Simulation summary

With transition-state theory with Eckart tunneling on ωB97M-V//ωB97X-D3(BJ), we obtain for the reaction of Ti(CH3O)2Cl2 with CH3OH to form Ti(CH3O)3Cl and HCl in the gas phase (remark: this method missed its lab check on rates) a base-10 logarithm of the high-pressure-limit probability of reaction per collision at 100 °C of -7.0, a base-10 logarithm of the high-pressure-limit probability of reaction per collision at 200 °C of -6.7, a base-10 logarithm of the high-pressure-limit probability of reaction per collision at 300 °C of -6.4 and a base-10 logarithm of the high-pressure-limit probability of reaction per collision at 400 °C of -6.2.
Calculations on the aqueous GeH(OH)2-SiH3 + NH2O⁻ reaction (Ge–Si cleavage, SiGe cluster model) (3 additional explicit H₂O, etchant at 1 mol L⁻¹, associative reaction path) with PBE0-D3(BJ)/SMD//B3LYP-D4 (remark: this method missed its lab check; the change with temperature is unreliable; ωB97M-V's barriers for Ge and SiGe are far above those from measured etch rates) yield a log10 of the per-bond transition state theory rate in s⁻¹ at 80 °C in 1 M etchant of -1.6.
Calculations on an In atom (with a share of the trapped electrons; neighbours O at 2.17, 2.20, 2.26 and 2.29 Å; nearest metal Zn at 2.76 Å; 2.33 Å from the defect) at an O vacancy holding one H (charge -1; as H on metal; the missing O was bonded to 2 In and 2 Zn; nearest metals Zn at 1.9 Å, In at 2.1 Å, In at 2.3 Å, Zn at 2.7 Å and Zn at 3.2 Å) in amorphous In-Zn oxide (In:Zn = 1:2) with HSE06 on r2SCAN geometries (remark: such values missed their lab check, which had only other elements; a learned potential made the glass; it may ionize in a larger cell; metals trap two of the electrons, and in HSE06 such forms are almost never as stable as charge +1) yield a ¹¹⁵In C_Q of 309 MHz and an asymmetry parameter η of the electric field gradient tensor of 0.74.
With transition-state theory on RPBE with r2SCAN+rVV10's prefactor, we obtain for a single Co adatom on the Ta(110) surface whose outermost layer is one-quarter Pb (remark: not checked against measurements; the adatom is metastable, as it's lower once it enters or rearranges the surface; functionals disagree on its spin; the added element's arrangement is assumed) a single-path hopping rate in the most favourable direction at 25 °C of 3e-11 s⁻¹, a single-path hopping rate in the most favourable direction at 100 °C of 1.3e-06 s⁻¹, a single-path hopping rate in the most favourable direction at 250 °C of 0.26 s⁻¹ and a single-path hopping rate in the most favourable direction at 400 °C of 230 s⁻¹.